Task: estimate the r2SCAN+rVV10 result for an O atom (bonded to 2 Si and Ti of the surface) of reacted O2 (split into 2 × O (on Si and Ti)) on clean C54-TiSi2(001) (coverage 0.64 per nm²) (remark: the thin slab distorts; the surface is metastable, as it has a lower form; other products may be lower).
Answer: d_min(O_ads–Si_surf) 1.74 Å, max. O-Si bond length (adsorbate-substrate) 1.77 Å, interatomic distance of the O-Ti bond (adsorbate to substrate) 2.08 Å and vertical offset Δz from the highest non-H atom of the pre-adsorption surface 0.8 Å

Q: What does r2SCAN+rVV10 give for a surface O atom (bonded to 2 Si, and to Al of the adsorbate; 2.8 Å below the adsorbate-free surface's top heavy atom) beside the adsorbed product of the step O-H* + (O)2AlCl* → (O)3Al* + HCl (earlier: AlCl3 monomer binds at O-H and loses Cl as HCl, then the grafted group loses Cl as HCl to another O-H) on a-SiO2 (4.1 OH/nm²) (coverage 0.69 per nm²) (remark: one small patch, and a learned potential made the glass; the surface is metastable, as it has a lower form; the product may have lower forms)?
A: The minimum O–Si bond length is 1.64 Å, the largest bonded O–Si distance is 1.69 Å and the d(O–Al_ads) is 2.11 Å.